Simulation summary

At the RPBE//rev-vdW-DF2 level, atomic N adsorbed on Rh(111) precovered with 2.5 Me-amd per nm² (1.57 nm² cell, Me-amd: N,N'-dimethylacetamidinate) (remark: the same calculation in rev-vdW-DF2 missed its lab check on clean surfaces) shows a formation energy relative to NH3(g) and H2(g) of 0.79 eV.
According to r2SCAN meta-GGA, a Zn atom (bonded to 4 O; 3.37 Å from the defect) at interstitial H (charge -1; as H on metal; nearest metals Ga at 1.6 Å, Zn at 2.0 Å, Ga at 3.1 Å, Zn at 3.1 Å and Zn at 3.2 Å) in a-GaZnO (Ga:Zn = 5:1) (remark: such values missed their lab check; a learned potential made the glass; usually not the lowest form at this charge; includes a lasting rearrangement of the glass) has a ⁶⁷Zn quadrupolar coupling constant C_Q of 12.1 MHz and a ηQ of 0.70.
At the r2SCAN meta-GGA level, one C atom replacing Si in the vicinity of the SiO2/4H-SiC(1-100) interface (0.3 Å into the amorphous SiO2 from interface 1, at a site bonded to 1 C + 3 O, Fermi level at the VBM of 4H-SiC, against graphite and Si) (remark: one site in one model; involves a charge that breaks a bond of the interface's own; not checked against measurements) shows a formation energy (q = -1) of 8.61 eV.
At the DD-RSH-CAM level, a Nb substitutional on Zn in ZnTe (remark: spin-orbit coupling matters here, and is left out; less sure for a partly filled d or f shell; a charge may not be stable) shows a triple acceptor level (-2/-3) above Ev of 2.80 eV and a triple acceptor level (-2/-3) below Ec of 0.01 eV.